Na4LiInO4 [C2] was studied in r²SCAN+D3(BJ)-ATM (remark: doubtful: it includes the strain energy of another functional's geometry), where its Li₅InO₄–Na₅InO₄ mixing energy (C2/m endmembers as reference) equals 31.12 meV/atom.